Computed values

Formula, Case, Theory, Remark, Result
bilayer of one GaSe-type InTe layer on one polar α-In2Se3-type Ga2Se3 layer, "√3×√3 on 2×2 cells, rotated by 30°, the polar layer strained to fit, the polar layer's dipole away from GaSe-type InTe, which lies on its sixfold side", HSE06 on r2SCAN+rVV10 geometries, not checked against measurements, valence band offset (GaSe-type InTe's edge minus the polar layer's) 0.644 eV; valence band edge of GaSe-type InTe relative to the vacuum below the polar layer -4.499 eV; conduction band offset (GaSe-type InTe's edge minus the polar layer's) 0.997 eV; conduction band edge of GaSe-type InTe relative to the vacuum below the polar layer -2.299 eV
single SnS2 sheet placed on a single polar sheet of CuBiP2S6, "(√3×√3)R30° on (1×1), polar layer strained to fit, with SnS2 on its Cu-bearing face and its dipole pointing toward that face", HSE06 on r2SCAN+rVV10 geometries, not checked against measurements, valence band offset (SnS2's edge minus the polar layer's) -0.936 eV; valence band edge of SnS2 relative to the vacuum below the polar layer -7.744 eV; conduction band offset (SnS2's edge minus the polar layer's) -1.393 eV; conduction band edge of SnS2 relative to the vacuum below the polar layer -5.255 eV